DFT results

Formula & Symmetry & Method & Remark & Highest phonon wavenumber at q = 0 (without LO–TO splitting) [cm-1] \\
\hline
ordered RbCl₀.₈I₀.₂ & P4/mmm, tetragonal & MACE-MPA-0 (machine-learned potential) & without LO-TO splitting & 170 \\